## ordered Rb0.8K0.2F (space group I4/m), (001) slab, 11.1 Å film
DFT-PBEsol results
ionization energy: 5.81 eV

## ordered Mg2IrGe0.5Si0.5 (space group P-6m2), (11-20) slab, 8.4 Å film
DFT-r2SCAN results
mean distance to the nearest neighbour: 2.566 Å
distance between the film's outermost nuclei: 6.665 Å
shortest distance between two atoms: 2.280 Å

## Li3UO4 (space group I4/mmm), (100) slab, 6.7 Å film
DFT-HSE06 results
net moment: 0.12 μB/atom

## FeNiPt5 (space group Imm2)
DFT-r2SCAN results
net moment: 0.83 μB/atom

## CdZn2O3 (space group Cc), (010) slab, 10.1 Å film
HISS results
electron affinity: 3.99 eV

## RbNa2Bi (space group Fm-3m), (110) slab, 14.1 Å film
HISS results
calculated band gap: 0.46 eV

## FeCo4Pd5PtCu (space group Pm)
r2SCAN+rVV10 results
remark: doubtful: it includes the strain energy of another functional's geometry
energy of mixing from FeCo4Pt6Cu and FeCo4Pd6Cu in the Pmm2 structure: -7.099 meV/atom

## Li7TaO6 (space group R3), Si_Li (site 3 of 3), 3.57% Si
DFT (LDA) results
net spin moment of the cell: 1 μB

## W2MoS4Se2 (space group P-6m2), Cr substituting for Mo, 1 in 4
rVV10 results
substitution energy: 0.62 eV

## HfTi4N (space group P-1), vanadium incorporated on the Ti sublattice (14-fold site), 1 in 24
DFT-r2SCAN results
density of states within about 0.4 eV of the Fermi level: 0.841 states/eV per atom

## MgSiO3 (space group Imm2), neutral O vacancy (site 4 of 4), 30-atom cell
DFT-HSE06 results
calculated widest gap near the Fermi level: 4.615 eV
calculated gap between filled and empty levels: 4.615 eV
observed: undoped MgSiO3 (enstatite, Pbca): band gap = 8.8 eV (300 K, normal-incidence specular reflectance)

## ordered Mg0.5Hg0.5S (space group R-3m)
PET-OMat-S+D3(BJ) (machine-learned potential) results
remark: without LO-TO splitting
top optical phonon: 373 cm-1